Relaxed structures from a DFT study of the gas-phase addition OsO4 + N2H4 → OsO3(NH2NH)(OH)

They can include metastable forms and fragments. Learned potentials proposed many of the starting structures.

A free molecule (4 H, 2 N, 4 O and 1 Os atoms, singlet), relaxed in ωB97X-D3(BJ):
11
pbc="F F F"
Os -0.264 -0.258 0.865
N 0.228 0.404 -0.877
H 0.281 1.378 -1.13
N 0.621 -0.521 -1.83
H -0.133 -1.183 -2.003
H 1.435 -1.039 -1.501
O -0.424 1.693 0.874
H -0.698 1.947 1.766
O -1.475 -1.289 0.293
O -0.736 0.01 2.491
O 1.165 -1.143 1.052
